First-principles data

Se on O's site in monoclinic HfO2 in P21/c (charge 0, on the O site with 3 Hf at 2.04 to 2.14 Å, atom: Hf with 6 O at 2.03 to 2.26 Å and 1 Se at 2.65 Å, 2.6 Å from the defect) was studied in r²SCAN, where its Bader charge of Hf (ground state) equals 2.57 e and its change in the Bader charge of Hf (from the perfect crystal) equals -0.08 e.